First-principles data

Calculations on Al0.67Sc0.33N in the sodium chloride structure with Hf occupying 8.33% of the cation positions and C occupying 8.33% of the anion positions (no applied stress, one SQS realization with cell contents Al28Sc16Hf4C4N44) with r2SCAN (remark: not checked against measurements) yield an a-axis lattice parameter of 4.288 angstrom. Calculations on rock salt ZnO with Li on 16.7% of the cation sites and Sc on 16.7% of the cation sites (stress-free, one quasi-random Zn32Li8Sc8O48 cell) with r2SCAN (remark: not checked against measurements) yield an a-axis lattice parameter of 4.280 angstrom. With HSE06, we obtain for polar orthorhombic (Pca21) Hf0.25Zr0.75O2 with Ga on 12.5% of the cation sites and compensating vacancies on 3.12% of the O sites (stress-free, one quasi-random Zr21Hf7Ga4O62 cell) (remark: not checked against measurements; the polar phase is strongly distorted) an a-axis lattice parameter of 5.270 angstrom, a lattice constant b of 5.030 angstrom and a lattice constant c of 5.075 angstrom. With PBEsol, we obtain for cubic zinc-blende ZnS with 33.3% of the cations substituted by Mg (no applied stress, one SQS realization with cell contents Zn32Mg16S48) (remark: not checked against measurements) an a-axis lattice parameter of 5.454 angstrom. With r2SCAN, we obtain for Si3N4 [P31c] (α-Si3N4-type structure) an a-axis length of 7.750 angstrom and a lattice parameter c of 5.617 angstrom. In the lab, it shows a = 7.748, c = 5.618 Å (α, 298 K). Calculations on the polar Pca2₁ phase of HfO2 with 12.5 cat.% Y and compensating vacancies on 3.12% of O sites, the Y filling adjacent cation planes perpendicular to b in turn (Hf28Y4O62 supercell, cell shape and volume relaxed to zero stress) with r2SCAN+rVV10 yield an a-axis lattice parameter of 5.232 angstrom, a lattice constant b of 5.068 angstrom and a lattice constant c of 5.089 angstrom. Calculations on polar orthorhombic (Pca21) HfO2 with Ba on 6.25% of the cation sites and compensating vacancies on 3.12% of the O sites ((111) film at -2% biaxial strain, one quasi-random Hf30Ba2O62 cell) with r2SCAN+rVV10 (remark: not checked against measurements) yield an a-axis lattice parameter of 5.239 angstrom, a lattice constant b of 4.972 angstrom and a lattice constant c of 5.066 angstrom. Calculations on rock-salt SrO with 2 Mg for Sr in 16 formula units (one quasi-random cell, stress-free, space group Cm, pseudocubic axes a ≤ b ≤ c) with LDA (remark: not checked against measurements) yield a cell length a of 4.972 angstrom, a lattice parameter b of 5.008 angstrom, a lattice parameter c of 5.008 angstrom and a volume per f.u. of 31.17 Å3. With r2SCAN, we obtain for Ca-doped layered hexagonal ZnO (8.33% of cation sites, layers held flat) (on a wurtzite-phase (0001) template at -1% epitaxial strain, single quasirandom Zn44Ca4O48 supercell) (remark: not checked against measurements) an a-axis lattice parameter of 3.249 angstrom and a lattice constant c of 5.078 angstrom. With r2SCAN, we obtain for Ca-Ge co-doped h-BN-like AlN (25% Ca, 25% Ge of cation sites), constrained to be planar (no applied stress, one SQS realization with cell contents Al24Ca12Ge12N48) (remark: not checked against measurements) an a-axis lattice parameter of 3.476 angstrom and a lattice constant c of 4.442 angstrom. Calculations on Li/In co-doped zinc-blende ZnO (25% Li and 25% In, as fractions of cation sites) (no applied stress, one SQS realization with cell contents Zn24Li12In12O48) with PBEsol (remark: not checked against measurements) yield an a-axis lattice parameter of 4.619 angstrom. With r2SCAN, we obtain for Mg-Zr co-doped h-BN-like AlN (16.7% Mg, 16.7% Zr of cation sites), constrained to be planar (on a wurtzite-phase (0001) template at -3% epitaxial strain, single quasirandom Al32Mg8Zr8N48 supercell) (remark: not checked against measurements) an a-axis lattice parameter of 3.149 angstrom and a lattice constant c of 4.797 angstrom. With r2SCAN+rVV10, we obtain for flat-constrained layered hexagonal AlN with 8.33% As substitution on the anion sublattice (Al48N44As4 supercell, cell shape and volume relaxed to zero stress) (remark: not checked against measurements) an a-axis lattice parameter of 3.444 angstrom and a lattice constant c of 4.074 angstrom. With LDA, we obtain for Li/Al co-doped zinc-blende ZnO (16.7% Li and 16.7% Al, as fractions of cation sites) (no applied stress, one SQS realization with cell contents Zn32Li8Al8O48) (remark: not checked against measurements) an a-axis lattice parameter of 4.420 angstrom. With r2SCAN, we obtain for polar orthorhombic (Pca21) Hf0.5Zr0.5O2 with Gd on 12.5% of the cation sites and F on 6.25% of the anion sites (stress-free, one quasi-random Hf14Zr14Gd4O60F4 cell) (remark: not checked against measurements) an a-axis lattice parameter of 5.306 angstrom, a lattice constant b of 5.103 angstrom and a lattice constant c of 5.144 angstrom. With r2SCAN+rVV10, we obtain for zinc blende AlN with Be on 4.17% of the cation sites and Sn on 4.17% of the cation sites (stress-free, one quasi-random Al44Be2Sn2N48 cell) (remark: not checked against measurements) an a-axis lattice parameter of 4.375 angstrom. Calculations on Ni3Al [Pm-3m] (L12 structure) with r2SCAN yield an a-axis length of 3.524 angstrom. As measured, Ni3Al (Pm-3m) has a = 3.57 Å (γ'). Calculations on perovskite BaTiO3 with 1 Ce for Ti in 8 formula units (stress-free, space group R3m, pseudocubic axes a ≤ b ≤ c) with PBEsol (remark: not checked against measurements) yield a cell length a of 4.059 angstrom, a lattice parameter b of 4.059 angstrom, a lattice parameter c of 4.059 angstrom, a volume per f.u. of 66.86 Å3, a ⟨B–X–B⟩ angle (B = octahedral cation, X = bridging anion) of 170.6 ° and a largest departure of a unit-cell angle from 90° of 0.2 °. With LDA, we obtain for Ca-Zr co-doped h-BN-like AlN (8.33% Ca, 8.33% Zr of cation sites), constrained to be planar (on a wurtzite-phase (0001) template at 0% epitaxial strain, single quasirandom Al40Ca4Zr4N48 supercell) (remark: not checked against measurements) an a-axis lattice parameter of 3.189 angstrom and a lattice constant c of 4.489 angstrom. With LDA, we obtain for zinc blende Al0.75Sc0.25N with P on 4.17% of the anion sites (stress-free, one quasi-random Al36Sc12P2N46 cell) (remark: not checked against measurements) an a-axis lattice parameter of 4.499 angstrom. With LDA, we obtain for Hf0.5Zr0.5O2:(Y,V) in the polar Pca2₁ phase, on 9.38% and 9.38% of cation sites respectively (no applied stress, one SQS realization with cell contents Hf13Zr13Y3V3O64) (remark: not checked against measurements; the polar phase is strongly distorted) an a-axis lattice parameter of 5.233 angstrom, a lattice constant b of 4.990 angstrom and a lattice constant c of 5.037 angstrom. With LDA, we obtain for layered hexagonal (held flat) AlN with In on 16.7% of the cation sites and Y on 16.7% of the cation sites (stress-free, one quasi-random Al32In8Y8N48 cell) (remark: not checked against measurements) an a-axis lattice parameter of 3.455 angstrom and a lattice constant c of 4.443 angstrom. Calculations on Sr-doped layered hexagonal Zn0.67Mg0.33O (4.17% of cation sites, layers held flat) (no applied stress, one SQS realization with cell contents Zn30Mg16Sr2O48) with PBEsol (remark: not checked against measurements) yield an a-axis lattice parameter of 3.473 angstrom and a lattice constant c of 4.411 angstrom. With r2SCAN+rVV10, we obtain for Li/Ta co-doped zinc-blende GaN (12.5% Li and 12.5% Ta, as fractions of cation sites) (no applied stress, one SQS realization with cell contents Ga36Li6Ta6N48) (remark: not checked against measurements) an a-axis lattice parameter of 4.539 angstrom. Calculations on Li-Si co-doped h-BN-like GaN (12.5% Li, 25% Si of cation sites), constrained to be planar (no applied stress, one SQS realization with cell contents Ga30Si12Li6N48) with r2SCAN (remark: not checked against measurements) yield an a-axis lattice parameter of 3.291 angstrom and a lattice constant c of 4.484 angstrom. Calculations on perovskite KNbO3 ((111) film at -2% biaxial strain, space group R3m, pseudocubic axes a ≤ b ≤ c) with PBEsol (remark: not checked against measurements) yield a cell length a of 3.972 angstrom, a lattice parameter b of 3.972 angstrom, a lattice parameter c of 3.972 angstrom, a volume per f.u. of 62.61 Å3, a ⟨B–X–B⟩ angle (B = octahedral cation, X = bridging anion) of 172.2 ° and a largest departure of a unit-cell angle from 90° of 1.4 °. With r2SCAN, we obtain for InAs [F-43m] (under a sustained equitriaxial tensile stress of 2 GPa) an a-axis length of 6.188 angstrom. In the lab, InAs (cubic, F-43m) at ambient pressure shows a = 6.058 Å. With r2SCAN, we obtain for Mg-Hf co-doped h-BN-like AlN (8.33% Mg, 8.33% Hf of cation sites), constrained to be planar (on a wurtzite-phase (0001) template at 0% epitaxial strain, single quasirandom Al40Mg4Hf4N48 supercell) (remark: not checked against measurements) an a-axis lattice parameter of 3.175 angstrom and a lattice constant c of 4.488 angstrom. With LDA, we obtain for perovskite SrHfO3 with 1 In for Hf and 1 Ta for Hf in 8 formula units (lowest arrangement found, stress-free, space group P-1, pseudocubic axes a ≤ b ≤ c) (remark: not checked against measurements) a cell length a of 4.023 angstrom, a lattice parameter b of 4.032 angstrom, a lattice parameter c of 4.043 angstrom, a volume per f.u. of 65.58 Å3, a ⟨B–X–B⟩ angle (B = octahedral cation, X = bridging anion) of 155.6 ° and a largest departure of a unit-cell angle from 90° of 0.5 °. With PBEsol, we obtain for scandium-doped TiO2 anatase with interstitial lithium (1 Sc in place of Ti and 1 Li_int in 16 formula units) (Pmm2 symmetry, lowest in energy of the configurations tested, relaxed at zero stress, axes as in ideal anatase (a ≤ b)) (remark: not checked against measurements) a cell length a of 3.794 angstrom, a lattice parameter b of 3.808 angstrom, a lattice parameter c of 9.528 angstrom and a volume per f.u. of 34.42 Å3. With LDA, we obtain for Hf0.5Zr0.5O2:(Al,V) in the polar Pca2₁ phase, on 9.38% and 9.38% of cation sites respectively (no applied stress, one SQS realization with cell contents Hf13Zr13Al3V3O64) (remark: not checked against measurements) an a-axis lattice parameter of 5.197 angstrom, a lattice constant b of 4.926 angstrom and a lattice constant c of 4.971 angstrom. Calculations on polar orthorhombic (Pca21) ZrO2 with Sc on 12.5% of the cation sites and Mo on 6.25% of the cation sites (stress-free, one quasi-random Zr26Sc4Mo2O64 cell) with r2SCAN (remark: not checked against measurements) yield an a-axis lattice parameter of 5.294 angstrom, a lattice constant b of 5.057 angstrom and a lattice constant c of 5.085 angstrom.